First-principles data

PBEsol+D3(BJ) predicts that the lanthanum oxide(0001) surface (R-3c) (5.1 Å film) (remark: doubtful: it includes the strain energy of another functional's geometry) has a surface energy of 1.40 J/m2.
PET-MAD-S 1.6 (machine-learned potential) predicts that the (010) surface of Ti2Nb3N5 (C2/m) (4.3 Å film) has a surface energy of 1.10 J/m2.
DFT-r2SCAN gives the zinc tungstate(010) surface (P2_1/c) (11.7 Å film) a surface energy of 0.40 J/m2.
PET-MAD-S 1.6 (machine-learned potential) gives a (11-20)-oriented surface of cesium potassium cadmium antimonide CsKCd2Sb2 (P-3m1) (9.6 Å film) a surface energy of 0.41 J/m2.
DFT-r2SCAN predicts that a (11-20)-oriented surface of cesium mercury phosphide Cs4HgP2 (R-3m) (6.1 Å film) has a surface energy of 0.18 J/m2.
DFT-HSE06 gives a (100)-oriented surface of BaLaBi intermetallic (I4/mmm) (9.9 Å film) (remark: doubtful: it includes the strain energy of another functional's geometry) a surface energy of 0.57 J/m2.
DFT-r2SCAN gives the (110) surface of Ta2Ru (P4/mmm) (9.0 Å film) a surface energy of 2.59 J/m2.
PET-OMAD-S (machine-learned potential) gives the In3GaPAs3(11-20) surface (P3m1) (6.3 Å film) a surface energy of 0.54 J/m2.